crystal & space group & functional & screened Coulomb repulsion μ \\
\hline
Ti$_{8}$N$_{7}$ & Fm$\bar{3}$m & a calculation of the electrons' pair interaction (RPA screening on LDA's bands) & 0.44 \\
ScPt$_{3}$B & Cmm2 & a calculation of the electrons' pair interaction (RPA screening on LDA's bands) & 0.15 \\
rock-salt ScSe & Fm-3m & a calculation of the electrons' pair interaction (RPA screening on LDA's bands) & 0.29 \\